Computed values

crystal, case, theory, remark, result
reaction Ru(cymene)(chd)* → Ru(cyclo[CH2CHCHCHCHCH])(cymene)* + H* on Ru(0001) precovered with 0.6 cymene per nm², "1.59 nm² cell, chd: 1,3-cyclohexadiene, cymene: p-cymene", harmonic transition-state theory on rev-vdW-DF2, "this method missed its lab check on clean surfaces' barriers; may be too fast, as any rise to the separated fragments isn't counted", log10 k_fwd (s⁻¹) at 200 °C 5.1; log10 k_fwd (s⁻¹) at 300 °C 6.5; log10 k_fwd (s⁻¹) at 400 °C 7.5
elementary step (CH₃)₃CN* + * → CH₃C(CH₂)(CH₃)N* + H* on Mo(110), -, harmonic transition-state theory on rev-vdW-DF2, this method missed its lab check on barriers, "log10 k_fwd (s⁻¹) at 200 °C 5.0; log10 k_fwd (s⁻¹) at 300 °C 6.4; log10 k_fwd (s⁻¹) at 400 °C 7.3; common logarithm of the rate constant of the back reaction in s⁻¹ per site, at 300 °C and unit coverages 3.7"